With DFT-r2SCAN, we obtain for Co3Si (Pm-3m) an energy of formation of -0.12 eV per atom.
With r²SCAN+rVV10, we obtain for Tl4OIBr (P2_1/m) an energy of formation of -0.77 eV per atom.
Calculations on Hf6InN (R-3) with DFT-r2SCAN yield an energy of formation of -0.55 eV per atom.
Calculations on CsLiNp2Te4 (Cmcm) with r²SCAN+rVV10 yield an energy of formation of -1.37 eV per atom.
Calculations on K2DyBiSe4 (P2/m) with r²SCAN+rVV10 yield an energy of formation of -1.49 eV per atom.
Calculations on BeNiPdO4 (Imma) with r²SCAN+U yield an energy of formation of -1.39 eV per atom.
Calculations on Ta4Co5Sb5 (I-4) with DFT-r2SCAN yield an energy of formation of -0.31 eV per atom.
With DFT-r2SCAN, we obtain for ZrCrCo (Amm2) an energy of formation of -0.03 eV per atom.
Calculations on K5AgO2Cl2 (Cmmm) with r²SCAN+rVV10 yield an energy of formation of -1.57 eV per atom.
With DFT-r2SCAN, we obtain for Zn2SiF8 (C2/m) an energy of formation of -2.91 eV per atom.
Calculations on Sc3Ru2Ge3 (Cmcm) with DFT-r2SCAN yield an energy of formation of -0.81 eV per atom.
With DFT-r2SCAN, we obtain for FrCu2F6 (I4_1/amd) an energy of formation of -2.12 eV per atom.
With DFT-r2SCAN, we obtain for LaCuIn4 (Cmcm) an energy of formation of -0.42 eV per atom.
Calculations on Sc2SnC (R-3m) with DFT-r2SCAN yield an energy of formation of -0.78 eV per atom.
Calculations on Co3TiO8 (P6_3mc) with r²SCAN+U yield an energy of formation of -1.41 eV per atom.
Calculations on Ta6CrRh (I4/mmm) with DFT-r2SCAN yield an energy of formation of -0.13 eV per atom.
Calculations on Ba4AuGa (C2/c) with DFT-r2SCAN yield an energy of formation of -0.40 eV per atom.
With DFT-r2SCAN, we obtain for Ba2AlSn2F11 (P32) an energy of formation of -3.44 eV per atom.
Calculations on Ba4SrIr (C2/m) with DFT-r2SCAN yield an energy of formation of -0.11 eV per atom.
With DFT-r2SCAN, we obtain for NbW4 (C2/m) an energy of formation of -0.05 eV per atom.
Calculations on CsCeSnSe4 (P2_1/m) with r²SCAN+rVV10 yield an energy of formation of -1.36 eV per atom.
With DFT-r2SCAN, we obtain for Y10Au3As8O10 (I4) an energy of formation of -2.48 eV per atom.
With r²SCAN+rVV10, we obtain for C6H4N2O5 (P212121) an energy of formation of -0.30 eV per atom.
Calculations on PtSc7Cl12 (R-3) with DFT-r2SCAN yield an energy of formation of -2.14 eV per atom.